Computed values

ScSiTi (P4/nmm, #129) | LDA (VWN) | mean density of states in a window of roughly ±0.4 eV centred on E_F: 0.957 states/eV per atom
Y2Co4Si3P (P4mm) | PBEsol | unit-cell parameter a: 3.809 Å | c-axis length: 9.616 Å